r²SCAN gives Zn₂SeS₃ (P2₁) a magnetic moment per atom of 0.0 μ_B/atom. GGA-PBEsol gives VSbO₄ (Pmn2₁) a crystal density of 3.91 g/cm^3. Experiment gives VSbO4 (P42/mnm) a density of 5980 kg/m³. G0W0@r²SCAN gives Ga4SeS3 (R3m) (start: r²SCAN) a minimum direct G0W0 band gap (r2SCAN starting point) of 2.72 eV and a G₀W₀/r²SCAN gap difference E_g(direct) − E_g(fundamental) of 0.00 eV. r²SCAN gives Ca₂Pd₂Ga (C2/c) a crystal density of 5.65 g/cm^3, an E_compound − E_competing phases of -36 meV/atom, a cohesive energy E_c of 3.84 eV per atom and a density of states at the Fermi energy of 0.23 per eV per atom.